DFT results

With transition-state theory on r2SCAN+rVV10, we obtain for the reaction [C6H6N]* + Ru(C6H6)(chd) → [C6H6N]Ru(C6H6)* + chd (Ru(C6H6)(chd) = (benzene)(1,3-cyclohexadiene)ruthenium) at a full inhibitor layer of aniline (bound by aniline → C6H6N* + ½ H2; 1.9 per nm²) on bare Ru(0001) surface (10 Pa gas pressure, 1.57 nm² cell) (remark: not checked against measurements; from a constrained structure, not a true saddle; the true top may be higher; with estimated vibrations) a log10 A (s⁻¹), reaction from the adsorbed state, 250 °C of 12.9 and a log10 of the surface reaction rate constant relative to the adsorbed state, k in s⁻¹, T = 250 °C of -0.7.

With HSE06 on r2SCAN geometries, we obtain for an O atom (bonded to 2 Ga and 1 Zn; 3.89 Å from the defect) at interstitial H (charge -1; as a hydroxyl; nearest metals Zn at 2.3 Å, Zn at 2.6 Å, In at 2.9 Å, In at 3.0 Å and In at 3.3 Å) in amorphous InGaZnO4 of low density (5.24 g/cm³) (remark: such values missed their lab check; a learned potential made the glass; metals trap two of the electrons, and in HSE06 such forms are almost never as stable as charge +1) a ¹⁷O C_Q of 4.53 MHz.

Calculations on gaseous HfF4 (10 Pa in N2 diluent (100 Pa)) with unimolecular rate theory on r2SCAN-D4//PBE0-D3(BJ) (remark: the same calculation in ωB97M-V missed its lab check on main-group rates; faster routes may be missing) yield a common logarithm of the upper bound to the total one-step unimolecular thermal decomposition rate in s⁻¹ at 100 °C of -76.1, a common logarithm of the upper bound to the total one-step unimolecular thermal decomposition rate in s⁻¹ at 200 °C of -55.5, a common logarithm of the upper bound to the total one-step unimolecular thermal decomposition rate in s⁻¹ at 300 °C of -42.9 and a common logarithm of the upper bound to the total one-step unimolecular thermal decomposition rate in s⁻¹ at 400 °C of -34.1.

With rev-vdW-DF2, we obtain for the band of the C-C stretch of CH bonded to two C and Hf (2 modes per cell) at the reacting site after the step O-H* + HfCp(NMe2)3 → O-Hf(C5H5)(NMe2)2* + HNMe2 on alpha-cristobalite SiO2 (101) surface carrying 4.9 × 10¹⁴ single silanols/cm² (supercell cross-section 1.6 nm²) (remark: not checked against measurements; the product may have lower forms) an out-of-plane IR intensity per cell of 0.0 km/mol.

With PBEsol ΔSCF on r2SCAN+rVV10 geometries, we obtain for a surface Ru atom (bonded to 6 Al and 4 Ru, and to F of the adsorbate; level with the adsorbate-free surface's top heavy atom; one of 2 alike) beside reacted SF6 (split into F3S (on Ru), 2 × F (on Al and Ru) and F (on Al)) on bare RuAl(110) surface (adsorbed at a surface density of 1.00 × 10¹⁴ per cm²) (remark: its lab check passed, but had no case like this; its calibration, in a metal, may not carry over; other products may be lower) a Ru 3d5/2 binding energy (referenced to the Fermi level, calibrated to one measured line) of 278.60 eV.

Calculations on C on the Al site in aluminium arsenide (defect charge of -1) with GGA-PBEsol (remark: from a small supercell, whose images affect the defect strongly) yield an isotropic on-site force constant of C of 8.8 eV/Å².

Calculations on an isolated neutral Re–Re atom pair (lowest electronic state found, head-on collision, vs. center-of-mass energy) with scalar-relativistic r2SCAN (remark: not checked against measurements) yield a classical turning point at 300 eV of 0.984 Å, a classical turning point at 1000 eV of 0.761 Å and a classical turning point at 3000 eV of 0.580 Å.

Calculations on SiH3 on am-HfO2 with a surface OH concentration of 6.7×10¹⁴ cm⁻² (intact molecule, surface coverage 0.84 nm^-2) with ωB97M-V//r2SCAN+rVV10 (remark: not checked against measurements; one small patch, and a learned potential made the glass) yield an adsorption energy E_ads (negative = exothermic) of -0.82 eV.